Calculated properties

Task: estimate the ωB97M-V//r2SCAN+rVV10 result for the reaction O-H* + O-Hf(NEtMe)3* → (O)2Hf(NEtMe)2* + HNEtMe (later ligand exchange; following O-H* + Hf(NEtMe)4 → O-Hf(NEtMe)3* + HNEtMe; the grafted Hf is bonded to one O of the surface) on Si(100) (2×1) dimer surface, one OH and one H per dimer, OH on the same-side atom of successive dimers (1.18 nm² cell) (remark: r2SCAN+rVV10 missed its lab check on barriers; may be largely strain).
Answer: barrier height 0.20 eV, Eb,rev referenced to the adsorbed products 1.24 eV and overall reaction barrier, maximum energy rise from any state to a subsequent state, including product desorption 1.03 eV

Q: What does RPBE//r2SCAN+rVV10 give for the etch step (*O)2SiF2 + HF(g) + NH3(g) → (*O)SiF3 + *OH + NH3(g) (HF breaking the Si-O back bond, with NH3 as the proton's relay; once the site has reacted with 1 HF) on amorphous SiO2 with 4.1 OH per nm² (at a site where one Si atom starts bonded to F at 1.57, F at 1.58, O at 1.59, O at 1.61 Å, 1.45 nm² cell) (remark: r2SCAN+rVV10 missed its lab check on barriers; a higher saddle may lie on the way; one patch of a glass that a learned potential made; one site of one small amorphous model; the surface is metastable, as it has a lower form)?
A: The activation barrier relative to the adsorbed state is 0.78 eV, the apparent activation barrier relative to the separated reactants is -0.32 eV, the energy barrier of the back reaction from an intermediate is 0.41 eV and the overall activation energy with desorption included, taken as the largest climb from any state to a later one is 0.78 eV.